Calculations on the initial uptake of HfI4 after the inhibitor acetylacetone (enol) (100 Pa; a full layer wherever it stays) on Cu(111) (clean) vs. a-SiO₂ (4.1 OH nm⁻²) (under 10 Pa of precursor) with transition-state theory on optB88-vdW//r2SCAN+rVV10 (no better than guessing on published processes) (remark: r2SCAN+rVV10 missed its lab check on sticking probabilities; first steps on ideal surfaces, not a film's selectivity; one patch of a glass that a learned potential made; the reference surface relaxed to a lower form; the slab has a lower form; this approach missed its lab check on selectivity; uptake on Cu(111) is rough) yield a log10(R_Cu(111)/R_SiO₂) for uptake at 150 °C of 0.0, a log10(R_Cu(111)/R_SiO₂) for uptake at 250 °C of 0.0 and a log10(R_Cu(111)/R_SiO₂) for uptake at 350 °C of -0.8.